compound & case & functional & quadrupole coupling eQVzz/h of ²⁵Mg [MHz] & net spin on the atom (in its Voronoi cell) [electrons] \\
\hline
MgO & $\mathrm{V_{Mg}}$-$\mathrm{Al_{Mg}}$ complex, charge +1, spin 1, about C2v symmetry, nucleus: Mg with 6 O at 2.04 to 2.15 Å, 2.15 Å from the atom with the most spin, mean of 4 alike & DD-PBE0 on HSE06 geometries & 3.90 & -0.005 \\